Crystal  Symmetry  System  Theory  Volume [Å³/atom]
hexagonal BiInO₂  P6₃/mmc  -1.2% biaxial strain in the (11-20) plane  PET-OMat-S (machine-learned potential)  17
rhombohedral CGeSi₃  R3m  -  r²SCAN+rVV10  16